Calculated properties

Ti substituting for Al at the coincidence interface of Al3Sc(111) with Ta-terminated WC-type TaN(0001), 1 solute per 0.87 nm², 1:4 surface unit cell match, twist angle 0°, TaN strain -1.6% and -1.6%
functional: RPBE
remark: the same calculation in r2SCAN missed its lab check; an idealized interface, with no sites tried inside the TaN; the conductor would break within itself first
change in ideal work of separation per segregant atom, Rice-Wang thermodynamic model, segregant on the TaN fracture surface (negative if embrittling): 0.53 eV

β-Ga2O3 (C2/m), technetium atom occupying a gallium lattice site, charge +1, spin 3/2, on the Ga site with 6 O at a mean 2.00 Å, about Cs symmetry, nucleus: Ga with 4 O at 1.82 to 1.86 Å, 3.38 Å from the atom with the most spin, mean of 2 alike, the lower in isotropic coupling's size of 2 such
functional: DD-PBE0 on HSE06 geometries
remark: the isotropic part lacks core polarization
Fermi contact term for ⁶⁹Ga: 9.96 MHz
Ga-69 dipolar hyperfine constant A_dip (A∥ = A_iso + 2A_dip): 1.08 MHz

OH⁻-mediated Si–O bond scission in the SiO2 model cluster Si(OH)F2-OSiH3 in water, cluster-continuum, 1 added explicit waters, etchant at 1 M, addition–elimination via an adduct
functional: ωB97M-V/SMD//B3LYP-D4
remark: this method missed its lab check; with so few waters the separated reactants lie too high, so the etchant seems too reactive
Gibbs free energy of association of the separated reactants into the reactant complex at 25 °C: -63.1 kJ mol⁻¹
G(TS1) − ΣG(isolated reactants) at 25 °C (Si–O bond formation and 2 H transfers): -3.7 kJ mol⁻¹
ΔGIM relative to the sum of the isolated reactants (adduct intermediate, T = 25 °C): -87.4 kJ mol⁻¹
G_rel of transition state 2 (H transfer and Si–O bond rupture, 25 °C, zero at the isolated reactants): -22.8 kJ mol⁻¹
relative free energy of the product complex (PC) at 25 °C, with the sum of the isolated reactants set to zero: -76.6 kJ mol⁻¹

bare Ru(0001) surface, band of the C-O stretch of CO bonded to W (the higher in wavenumber of 2 such; one mode per cell) at the reacting site before the step W(CO)5* → W(CO)4* + CO* (earlier: W(CO)6 dissociates at its bond to CO), cell area 1.0 nm²
functional: DFT-PBEsol
remark: not checked against measurements
surface-normal component of the infrared intensity per cell: 660 km/mol

Ru2Al3 (I4/mmm), tungsten diffusion by exchange with a vacancy, substitutional on the Al site, paired with V_Al
functional: PBEsol on r2SCAN geometries
remark: the same calculation in r2SCAN missed its lab check
extrinsic diffusion activation energy (fixed vacancy concentration): 1.33 eV

zircon-type HfSiO4, fluorine atom occupying an oxygen lattice site adjacent to a silicon antisite on the hafnium site, charge 0, spin 1/2, about C1 symmetry, nucleus: F with 1 Si at 1.62 Å and 1 Hf at 2.43 Å, part of the defect, 2.78 Å from the atom with the most spin
functional: DD-PBE0 on HSE06 geometries
isotropic part of the fluorine-19 hyperfine coupling: 243 MHz
anisotropic hf coupling A_aniso of ¹⁹F (A∥ = A_iso + 2A_aniso): 20.4 MHz
net spin within the atom's Voronoi cell: 0.040 electrons

Mg-doped Σ7 (321)[-111] symmetric tilt grain boundary in fcc Rh, lowest-energy site, one solute atom per 0.81 nm²
functional: DFT-r2SCAN
shortest Mg–Rh interatomic distance involving the solute: 2.65 Å
atoms-in-molecules (AIM) charge of the Mg solute atom: 1.62 e
Voronoi atomic volume of segregated Mg: 15.2 Å^3

SiI3OCH3 adsorbate on the Si termination of HfSi(210) (axis convention b < c < a)
functional: rev-vdW-DF2
remark: an adsorbate has partly split; some starts fell apart, so it may be short-lived
ΔZPE of adsorption: -0.03 eV
net Bader charge of the adsorbate: -0.95 e
ΔΦ (after minus before adsorption) at one adsorbate per 1.07 nm²: 0.07 eV
highest harmonic vibrational frequency of the adsorbate: 3026 1/cm

ordered Hf0.5Zr0.5O2 (Pc), aluminum atom occupying a hafnium lattice site adjacent to a tungsten atom occupying a hafnium lattice site, polar orthorhombic phase, Hf and Zr in alternate (001) planes, charge 0, spin 1/2, about C1 symmetry, nucleus: Zr with 7 O at 2.01 to 2.35 Å, 3.46 Å from the atom with the most spin
functional: r2SCAN on HSE06 geometries
remark: hardly checked against measurements for such a metal; the isotropic part lacks core polarization; in a test radical the isotropic part was over 25% off the all-electron value
⁹¹Zr anisotropic hyperfine coupling constant b (A∥ = a + 2b): 0.42 MHz

amorphous oxide with a metal composition of In:Ga:Zn = 5:1:3, O atom (bonded to 4 In at 2.15 to 2.26 Å), non-defective cell, melt-quench realization 6
functional: LAK on r2SCAN geometries
remark: such values missed their lab check; a learned potential made the glass
¹⁷O QCC (C_Q): -1.46 MHz

germanium (100)-(2×1) surface whose dimers each carry one OH and one H, with OH always on the same side of the row, etch step (*Ge)2(*GeH)Ge(OH) + HCl(g) → (*Ge)2GeCl(OH) + *GeH2 (HCl breaking the Ge-Ge dimer bond), Ge with initial-state bonds to O at 1.80 Å and to Ge at 2.44, 2.45 and 2.51 Å, 2.51 Å bond cleaving, in a 1.28 nm² cell
functional: RPBE//r2SCAN+rVV10
remark: r2SCAN+rVV10 missed its lab check on barriers; a higher saddle may lie on the way; a lower path may exist
transition state energy ETS referenced to the free reactants: 1.36 eV
reverse barrier height: 1.43 eV

pristine CoSi2(111) terminated by a complete Si–Co–Si triple layer, Hf atom (bonded to 4 I, and to Co and 3 Si of the surface) of intact adsorbed HfI4, surface concentration Γ = 0.91 nm⁻²
functional: PBEsol ΔSCF on r2SCAN+rVV10 geometries
remark: its lab check passed, but had no case like this; its calibration, in a metal, may not carry over; at best metastable, as a reacted form is lower; less sure for a transition metal in a compound
Hf 4f7/2 core-level binding energy relative to EF (calibrated against one experimental peak): 15.66 eV